compound	case	theory	remark	defect level (+3/+1) above the valence band edge of monolayer MoS$_{2}$ [eV]
O vacancy plus N close to the interface between amorphous HfO$_{2}$ and a MoS$_{2}$ monolayer	distance from interface 1 into the amorphous HfO$_{2}$: 1.1 Å	r2SCAN+rVV10	one site in one model; the defect moves or rebonds away from this site; the same calculation in HSE06 missed its lab check	0.16